## Er$_3$Cu$_4$Si$_4$ in Immm
r²SCAN results
shear modulus of elasticity: 87 GPa
Young's modulus of elasticity: 210 GPa

## CsNaTe in P4/nmm
r²SCAN results
E$_{form}$: -1.2 eV per atom

## gamma-TeO$_2$
r²SCAN results
position of the hole polaron level relative to the valence band edge: 1.03 eV
self-trapping energy E$_{ST}$ of a hole: 0.35 eV

## LiBC$_4$N$_4$ in P$\bar{4}$3m
HSE06 results
calculated band gap E$_g$: 8.0 eV

## Zn$_3$Al$_2$SeS$_5$ in R3
G₀W₀@r²SCAN, before the exciton results
calculated G₀W₀ quasiparticle gap (excitonic effects neglected): 3.96 eV

## CaLaCr$_2$O$_6$ in Pmn2$_1$
r²SCAN results
magnetic moment: 0.0 μB per atom

## Mg$_6$Pt in Cmcm
r²SCAN results
shear modulus of elasticity: 30 GPa
Young's modulus of elasticity: 77 GPa

## FeCo5Al4 in P4/mmm, (110) surface
r²SCAN results
E$_{ads}$(H) from r2SCAN: -0.68 eV
E$_{ads}$(S) from r2SCAN: -2.18 eV
r2SCAN adsorption energy of H relative to that of S: 1.50 eV

## MnCo2 in P-3m1, (01-12) surface
r²SCAN results
work function φ: 4.2 eV

## (103) LiLaAuGe$_2$ surface in I$\bar{4}$m2
RPBE results
RPBE-calculated nitrogen adsorption energy ΔE_N*: -0.44 eV

## TiSnO$_4$ in I4$_1$md
a search for surface states (r²SCAN) results
calculated part of the energy gap E$_g$ taken up by surface states: 0.31 eV
calculated extension of filled surface states into the gap from the valence band edge: 0.00 eV
calculated extent of unoccupied surface states into the band gap: 0.31 eV

## ilmenite-type NiMnO$_3$ in R$\bar{3}$, O interstitial
r²SCAN results
E$_b$ of one added O atom: -2.89 eV
volume change on inserting one O atom: 8.2 Å³
change in the cell's net magnetic moment due to a single oxygen interstitial: 0.00 Bohr magnetons
magnitude of the relaxation volume of a single O interstitial: 8.21 Å³

## EuOBr in P4/nmm
r²SCAN results
remark: the magnetic order is undecided
magnetic moment: 2.0 μB per atom

## (301) Ba$_{11}$Sr$_4$AgO$_{16}$ surface in I4/mmm
r²SCAN results
remark: may be polar
surface energy σ: 0.5 J m-2

## NaCuMgTe$_2$ in P2/m
r²SCAN+rVV10 results
calculated min. direct gap: 1.94 eV

## Sr4Ti3IrO12 in P4/m
HSE06 results
E$_{form}$: -2.9 eV per atom

## (011) Ti$_3$GeO$_8$ surface in C222
r²SCAN results
surface energy σ: 1.0 J m-2

## Ca$_5$Al$_2$Bi$_6$ in Pbam, face: (0 1 0)
r²SCAN+rVV10 results
area fraction of {010} facets in the Wulff shape: 0.0 %

## (10$\bar{1}$0) Zr$_7$Pt$_3$ surface in P6$_3$mc
r²SCAN results
remark: on (10−10), with the saddle 0.96 eV below the gas
dissociative adsorption barrier of gas-phase H$_2$S (r2SCAN): 0.00 eV

## In$_2$GeSe$_2$ in P$\bar{3}$m1, neutral vacant Se site
r²SCAN+rVV10 results
vacancy-induced change in total magnetic moment: 0.00 Bohr magnetons

## CoIrBe2 in Fm-3m
r²SCAN results
magnetic moment: 0.0 μB per atom

## Bi$_2$(SO$_4$)$_3$ in C2/c
G₀W₀@r²SCAN results
calculated E$_g$ (G0W0): 7.09 eV

## Cu3Nb2O8 in P-1, neutral O vacancy
r²SCAN results
vacancy-induced change in total magnetic moment: 0.00 Bohr magnetons

## (101) Sr$_2$Au$_3$Zn$_5$ surface in Ibam
RPBE results
remark: relaxed again to a volume 8% larger than its try's
adsorption energy of COOH calculated with the RPBE functional: -0.65 eV
adsorption energy of HCOO calculated with the RPBE functional: -1.81 eV
difference in adsorption energies ΔΔE_ads(COOH − HCOO) at the RPBE level: 1.153 eV